DFT results

Compound & Space group & Theory & Longitudinal speed of sound in a polycrystal [km/s] & Transverse speed of sound in a polycrystal [km/s] & Elastic Debye temperature [K] \\
\hline
Zr$_{4}$PtCu & Cmmm & GGA-PBEsol & 4.648 & 2.233 & 279.4 \\
YLuRu$_{4}$Ge$_{2}$Si$_{2}$ & Amm2 & GGA-PBEsol & 5.391 & 2.839 & 370.6 \\